Formula	Symmetry	Case	Theory	Remark	Result
La2NiO2	I4/mmm	-	DFT-PBEsol	doubtful: the cell's symmetry or starting geometry may have kept it from a lower structure	softest optical mode frequency at q = 0 (negative if unstable) -47.62 cm⁻¹
ordered Si0.5Ge2.5N4	Cc	-	DFT-PBEsol	-	softest optical mode frequency at q = 0 (negative if unstable) 114.3 cm⁻¹; average ε∞ 5.029; directionally averaged long-wavelength refractive index 2.243
manganese cobalt molybdenum oxide (Mn2CoMoO6)	R3	-	DFT-PBEsol	-	softest optical mode frequency at q = 0 (negative if unstable) 170.3 cm⁻¹
ordered Ba0.25Ca0.75Te	Pm-3m	-	DFT-PBEsol	-	softest optical mode frequency at q = 0 (negative if unstable) 38.84 cm⁻¹; average ε∞ 6.851; directionally averaged long-wavelength refractive index 2.617; extraordinary minus ordinary refractive index 0.000
ordered LiMg0.5Zn0.5N	R3m	-	PET-OMat-S (machine-learned potential)	-	softest optical mode frequency at q = 0 (negative if unstable) 193.2 cm⁻¹; Tr(κL)/3 at 300 K 6.876 W/(m K); κL perpendicular to c at 300 K 6.668 W/(m K); c-axis lattice thermal conductivity at 300 K 7.291 W/(m K); Tr(κL)/3 at 300 K with zero isotopic mass variance 7.043 W/(m K)
Ta-Ti-W-Mo compound TaTi2W2Mo	Amm2	-	DFT-PBEsol	-	softest optical mode frequency at q = 0 (negative if unstable) 113.2 cm⁻¹; electron-phonon coupling strength λ 0.714; electronic mean free path at T = 300 K 4.418 nm
ordered SrZr0.5Ti0.5O3	C2/m	-	DFT-PBEsol	-	softest optical mode frequency at q = 0 (negative if unstable) 60.79 cm⁻¹; average ε∞ 5.363; directionally averaged long-wavelength refractive index 2.316
HfNb2Mo	P4/mmm	-	optB88-vdW	-	softest optical mode frequency at q = 0 (negative if unstable) 99.81 cm⁻¹
CdHgZnSe3	Imm2	-	PET-OMAD-S (machine-learned potential)	-	softest optical mode frequency at q = 0 (negative if unstable) 27.04 cm⁻¹; Tr(κL)/3 at 300 K 1.302 W/(m K); Tr(κL)/3 at 300 K with zero isotopic mass variance 1.314 W/(m K)
ordered Rb0.5K0.5AgSe	P4mm	-	vdW-DF-C09	-	softest optical mode frequency at q = 0 (negative if unstable) 29.07 cm⁻¹
ordered LaBr2I0.5Cl0.5	Amm2	+3.6% shear, axes [010] and [100]	DFT (r2SCAN)	-	softest optical mode frequency at q = 0 (negative if unstable) 49.35 cm⁻¹; average ε∞ 3.943; directionally averaged long-wavelength refractive index 1.986
silver cadmium indium selenide (AgCd2InSe4)	I-42m	-	PET-MAD-S 1.6 (machine-learned potential)	-	softest optical mode frequency at q = 0 (negative if unstable) 28.00 cm⁻¹